First-principles data

PBEsol run on B1 Pt3 Sr1 [No. 99], on the lattice of CaPt3B finished: bulk modulus K = 208 GPa
PBEsol run on Ag1 Al4 Ir1 Ni2 [No. 107] finished: bulk modulus K = 166 GPa
PBEsol run on Mg5Pt6Al [Immm] finished: bulk modulus K = 148 GPa
SevenNet-l3i5 (machine-learned potential) run on Ba3 Cl14 Sr1 Zn3 [No. 157] finished: bulk modulus K = 31 GPa
PBEsol run on Ga3 Nb2 Ti1 [No. 65], on the lattice of TiV2Ga3 finished: bulk modulus K = 240 GPa
PET-OMat-S (machine-learned potential) run on Ga1 Mg1 Ni2 [No. 225] finished: bulk modulus K = 123 GPa
PET-OMat-S (machine-learned potential) run on Ni2Pd2Sn3 [Amm2], on the lattice of Ni2Cu2Sn3 finished: bulk modulus K = 131 GPa
SevenNet-0 (machine-learned potential) run on Hf2Si [P-62m] finished: bulk modulus K = 140 GPa